{"formula": "Ni3Ag2In", "sg": "C2", "case": "external pressure of 10 GPa", "xc": "PBEsol+DMFT", "maximum long-time d-shell magnetic moment in the paramagnetic phase [μ_B]": 0.206, "largest instantaneous d-electron local moment [μ_B]": 0.981, "m*/m_band": 1.762}
{"formula": "Ti5ZnGa2", "sg": "I4/mmm", "xc": "PBEsol+DMFT", "maximum long-time d-shell magnetic moment in the paramagnetic phase [μ_B]": 0.251, "largest instantaneous d-electron local moment [μ_B]": 1.702, "m*/m_band": 1.253}